First-principles data

LAK ΔSCF on r2SCAN geometries run on amorphous In-Ga oxide (In:Ga = 1:5), metal atom (of those within 4 Å) whose 1s level changes most at an O vacancy (charge +2) (remark: not checked against measurements; a learned potential made the glass; some sites include a lasting rearrangement of the glass) finished: dispersion (1 s.d.) of gallium 2p core-level shifts among the 32 such sites occupied by gallium = 0.47 eV
HSE06 ΔSCF on r2SCAN geometries run on amorphous ternary oxide containing indium and gallium in a mole ratio of 2 to 1, metal with a share of the trapped electrons at interstitial H (charge -1; with two electrons trapped on metals) (remark: not checked against measurements; a learned potential made the glass; most sites may ionize in a larger cell; some sites aren't minima in HSE06; most sites include a lasting rearrangement of the glass; most sites are probably less stable than at charge +1) finished: dispersion (1 s.d.) of gallium 2p core-level shifts among the 10 such sites occupied by gallium = 0.23 eV
HSE06 ΔSCF on r2SCAN geometries run on amorphous phase of In-Ga-Zn-O with 4:1:1 cation stoichiometry, metal with a share of the trapped electrons at an O vacancy holding one H (charge -1; with two electrons trapped on metals) (remark: not checked against measurements; a learned potential made the glass; most sites may ionize in a larger cell; some sites aren't minima in HSE06; some sites include a lasting rearrangement of the glass; most sites are probably less stable than at charge +1) finished: dispersion (1 s.d.) of gallium 2p core-level shifts among the 9 such sites occupied by gallium = 0.21 eV, dispersion (1 s.d.) of indium 3d core-level shifts among the 33 such sites occupied by indium = 0.27 eV
r2SCAN ΔSCF run on amorphous InGaZnO4 cooled from the melt at 270 K/ps, metal atom (of those within 4 Å) whose 1s level changes most at interstitial H (charge +1) (remark: not checked against measurements; a learned potential made the glass; some sites include a lasting rearrangement of the glass) finished: dispersion (1 s.d.) of gallium 2p core-level shifts among the 14 such sites occupied by gallium = 0.20 eV, dispersion (1 s.d.) of zinc 2p core-level shifts among the 13 such sites occupied by zinc = 0.29 eV